{"formula": "face-centered cubic Ag", "case": "under biaxial strain of -1.5% in the (111) plane", "xc": "r²SCAN", "remark": "doubtful", "energy difference ΔE with respect to the unstrained lattice [meV atom⁻¹]": 4.528}
{"formula": "InGaBP3", "sg": "P3m1", "case": "+0.5% biaxial strain in the (0001) plane", "xc": "r²SCAN", "energy difference ΔE with respect to the unstrained lattice [meV atom⁻¹]": 0.481, "average in-plane stress (σxx + σyy)/2 (tensile > 0) [GPa]": 0.870}
{"formula": "Sn3S4Se2", "sg": "C2/m", "case": "-3% uniaxial strain along [010]", "xc": "r2SCAN+D3(BJ)", "energy difference ΔE with respect to the unstrained lattice [meV atom⁻¹]": 8.540, "σ_uniaxial (tensile > 0) [GPa]": -3.863}
{"formula": "α-Ti", "sg": "P6₃/mmc, #194", "case": "uniaxial strain ε = -0.8% along [1-100]", "xc": "MEAM (force field)", "energy difference ΔE with respect to the unstrained lattice [meV atom⁻¹]": 0.434, "σ_uniaxial (tensile > 0) [GPa]": -0.987}
{"formula": "Ag₂AlBS₄", "sg": "I-4, #82", "case": "under biaxial strain of +1.5% in the (001) plane", "xc": "MACE-MPA-0 (machine-learned potential)", "energy difference ΔE with respect to the unstrained lattice [meV atom⁻¹]": 2.110, "average in-plane stress (σxx + σyy)/2 (tensile > 0) [GPa]": 1.169}
{"formula": "zinc-blende ZnS", "case": "under biaxial strain of -0.5% in the (111) plane", "xc": "GGA-PBEsol", "energy difference ΔE with respect to the unstrained lattice [meV atom⁻¹]": 0.757, "average in-plane stress (σxx + σyy)/2 (tensile > 0) [GPa]": -0.825}
{"formula": "Ta4W", "sg": "R-3m", "case": "-1.5% uniaxial strain along [11-20]", "xc": "EAM (force field)", "energy difference ΔE with respect to the unstrained lattice [meV atom⁻¹]": 2.808, "σ_uniaxial (tensile > 0) [GPa]": -3.397}
{"formula": "CdAs₂", "sg": "I4₁22, #98", "case": "-2.25% uniaxial deformation along [110], cell otherwise fixed", "xc": "PET-OMat-S (machine-learned potential)", "energy difference ΔE with respect to the unstrained lattice [meV atom⁻¹]": 2.427, "σ_uniaxial (tensile > 0) [GPa]": -1.325}
{"formula": "InGaZnO₄", "sg": "R3m, #160", "case": "under biaxial strain of +1% in the (10-10) plane", "xc": "r²SCAN", "energy difference ΔE with respect to the unstrained lattice [meV atom⁻¹]": 1.705, "average in-plane stress (σxx + σyy)/2 (tensile > 0) [GPa]": 2.443}
{"formula": "ordered GaAs₀.₅Sb₀.₅", "sg": "P3m1, #156", "case": "uniaxial strain ε = +1.2% along [11-20]", "xc": "r²SCAN", "energy difference ΔE with respect to the unstrained lattice [meV atom⁻¹]": 1.000, "σ_uniaxial (tensile > 0) [GPa]": 1.044}
{"formula": "BaSrSeSO₈", "sg": "P3m1, #156", "case": "under biaxial strain of +0.5% in the (10-10) plane", "xc": "r²SCAN", "energy difference ΔE with respect to the unstrained lattice [meV atom⁻¹]": 0.169, "average in-plane stress (σxx + σyy)/2 (tensile > 0) [GPa]": 0.331}
{"formula": "CuBS2", "sg": "I-42d", "case": "-0.5% uniaxial strain along [110]", "xc": "LDA", "energy difference ΔE with respect to the unstrained lattice [meV atom⁻¹]": 0.253, "σ_uniaxial (tensile > 0) [GPa]": -1.059}
{"formula": "CdZn₆S₇", "sg": "R3m, #160", "case": "[11-20], [0001] shear strain component = +1.8%", "xc": "Stillinger-Weber (force field)", "energy difference ΔE with respect to the unstrained lattice [meV atom⁻¹]": 0.493, "σ_shear [GPa]": 0.430}
{"formula": "InN", "sg": "F-43m, #216", "case": "+2% uniaxial deformation along [110], cell otherwise fixed", "xc": "GFN1-xTB (tight binding)", "energy difference ΔE with respect to the unstrained lattice [meV atom⁻¹]": 2.328, "σ_uniaxial (tensile > 0) [GPa]": 2.346}
{"formula": "CaSnO₃", "sg": "Cmcm, #63", "case": "+2% uniaxial deformation along [100], cell otherwise fixed", "xc": "rigid-ion Morse (force field)", "energy difference ΔE with respect to the unstrained lattice [meV atom⁻¹]": 5.042, "σ_uniaxial (tensile > 0) [GPa]": 6.513}
{"formula": "MgSc₂Pd₃", "sg": "P4/mmm, #123", "case": "uniaxial strain ε = +3.6% along [110]", "xc": "r²SCAN", "energy difference ΔE with respect to the unstrained lattice [meV atom⁻¹]": 8.867, "σ_uniaxial (tensile > 0) [GPa]": 4.473}
{"formula": "AgCu₂AsTe₄", "sg": "I-42m, #121", "case": "under biaxial strain of -1.6% in the (001) plane", "xc": "HSE", "energy difference ΔE with respect to the unstrained lattice [meV atom⁻¹]": 2.641, "average in-plane stress (σxx + σyy)/2 (tensile > 0) [GPa]": -0.949}
{"formula": "YAgSe2", "sg": "C2/m", "case": "+1% biaxial strain in the (010) plane, other dimensions held", "xc": "r²SCAN", "energy difference ΔE with respect to the unstrained lattice [meV atom⁻¹]": 1.573, "average in-plane stress (σxx + σyy)/2 (tensile > 0) [GPa]": 0.947}
{"formula": "laitakarite (Bi₄Se₃)", "case": "under biaxial strain of +3% in the (0001) plane", "xc": "r2SCAN+D3(BJ)", "energy difference ΔE with respect to the unstrained lattice [meV atom⁻¹]": 11.97, "average in-plane stress (σxx + σyy)/2 (tensile > 0) [GPa]": 2.066}
{"formula": "Sb2Se2Te", "sg": "R-3m", "case": "-3% uniaxial strain along [0001], other dimensions held", "xc": "PET-OMat-S+D3(BJ) (machine-learned potential)", "energy difference ΔE with respect to the unstrained lattice [meV atom⁻¹]": 3.134, "σ_uniaxial (tensile > 0) [GPa]": -1.299}
{"formula": "HfPtSi", "sg": "F-43m, #216", "case": "uniaxial strain ε = -1% along [001]", "xc": "r²SCAN", "energy difference ΔE with respect to the unstrained lattice [meV atom⁻¹]": 0.900, "σ_uniaxial (tensile > 0) [GPa]": -1.547}
{"formula": "BaSrMo₂O₈", "sg": "Pm, #6", "case": "under biaxial strain of +1.6% in the (100) plane, other dimensions fixed", "xc": "GGA-PBEsol", "energy difference ΔE with respect to the unstrained lattice [meV atom⁻¹]": 2.679, "average in-plane stress (σxx + σyy)/2 (tensile > 0) [GPa]": 1.612}
{"formula": "wurtzite ZnSe", "sg": "P6₃mc, #186", "case": "under biaxial strain of -4.5% in the (10-10) plane, other dimensions fixed", "xc": "PET-OMAD-S (machine-learned potential)", "energy difference ΔE with respect to the unstrained lattice [meV atom⁻¹]": 46.20, "average in-plane stress (σxx + σyy)/2 (tensile > 0) [GPa]": -8.067}
{"formula": "Cs2GeCl5I", "sg": "I4mm", "case": "+0.75% biaxial strain in the (110) plane", "xc": "r²SCAN", "energy difference ΔE with respect to the unstrained lattice [meV atom⁻¹]": 0.203, "average in-plane stress (σxx + σyy)/2 (tensile > 0) [GPa]": 0.129}
{"formula": "zinc-blende BN", "case": "uniaxial strain ε = +2.4% along [001]", "xc": "GGA-PBEsol", "energy difference ΔE with respect to the unstrained lattice [meV atom⁻¹]": 7.172, "σ_uniaxial (tensile > 0) [GPa]": 17.47}
{"formula": "ScIn₃AlN₅", "sg": "R3m, #160", "case": "uniaxial strain ε = +1% along [1-100]", "xc": "r2SCAN+D3(BJ)", "energy difference ΔE with respect to the unstrained lattice [meV atom⁻¹]": 0.716, "σ_uniaxial (tensile > 0) [GPa]": 1.630}
{"formula": "ZnCN₂", "sg": "I-42d, #122", "case": "uniaxial strain ε = -1.5% along [110]", "xc": "PET-OMAD-S+D3(BJ) (machine-learned potential)", "energy difference ΔE with respect to the unstrained lattice [meV atom⁻¹]": 0.443, "σ_uniaxial (tensile > 0) [GPa]": -0.733}
{"formula": "TiVSi", "sg": "P4/nmm, #129", "case": "+2% uniaxial deformation along [100], cell otherwise fixed", "xc": "MACE-MPA-0 (machine-learned potential)", "energy difference ΔE with respect to the unstrained lattice [meV atom⁻¹]": 2.893, "σ_uniaxial (tensile > 0) [GPa]": 3.277}
{"formula": "CsRbTeF₆", "sg": "P3, #143", "case": "under biaxial strain of -0.5% in the (0001) plane", "xc": "r²SCAN", "energy difference ΔE with respect to the unstrained lattice [meV atom⁻¹]": 0.123, "average in-plane stress (σxx + σyy)/2 (tensile > 0) [GPa]": -0.223}
{"formula": "Ga6P2As3Sb", "sg": "P-4m2", "case": "+3% biaxial strain in the (001) plane", "xc": "GFN1-xTB (tight binding)", "energy difference ΔE with respect to the unstrained lattice [meV atom⁻¹]": 11.01, "average in-plane stress (σxx + σyy)/2 (tensile > 0) [GPa]": 2.324}
{"formula": "BaSn₂O₃", "sg": "C2/c, #15", "case": "[001], [010] shear strain component = +0.75%", "xc": "SevenNet-l3i5 (machine-learned potential)", "energy difference ΔE with respect to the unstrained lattice [meV atom⁻¹]": -0.603, "σ_shear [GPa]": -0.033}
{"formula": "Ba2V2Se2OF2", "sg": "I4/mmm", "case": "+0.75% uniaxial strain along [100]", "xc": "SevenNet-0 (machine-learned potential)", "remark": "not the ground state", "energy difference ΔE with respect to the unstrained lattice [meV atom⁻¹]": 0.231, "σ_uniaxial (tensile > 0) [GPa]": 0.476}